Computed values

## GaSb3Se4Te2 [R3m]
rev-vdW-DF2 results
electronic DOS in a window of about ±0.2 eV centered on the Fermi energy: 0.095 states/eV per atom

## Cd2Ag3 [Immm], -1.5% uniaxial strain along [001]
AM05 results
electronic DOS in a window of about ±0.2 eV centered on the Fermi energy: 0.272 states/eV per atom
E(ε) − E(0): 1.130 meV per atom
uniaxial stress (tension positive): -1.232 GPa